DFT results

1. tetragonal F$_5$Mo$_2$N (space group P4/mmm, no. 123): r²SCAN formation energy -2.3 eV per atom
2. trigonal lithium iron oxide Li$_2$FeO$_3$ (space group P3$_1$, no. 144): r²SCAN+U magnetic moment 0.7 μB per atom